crystal	space group	method	remark	enthalpy of mixing ΔH_mix from the C2/m end members HfZr₇N₈ and HfZr₇C₈ [meV/atom]
Zr₇HfC₆N₂	C2/m	GGA-PBE	doubtful: it includes the strain energy of another functional's geometry	-43.89